Calculated properties

Crystal	System	Theory	Shortest bond length Si-F [Å]	Longest bond length Si-F [Å]	Bond length Si-O (to the surface) [Å]	Height above the adsorbate-free surface's top heavy atom [Å]
OH-terminated α-quartz SiO2(0001) with 9.7 OH nm⁻² as geminal silanols	Si atom (bonded to 2 F, and to O of the surface) of intact adsorbed SiF2, adsorption density 0.70 nm⁻²	r2SCAN+rVV10	1.64	1.66	2.04	1.9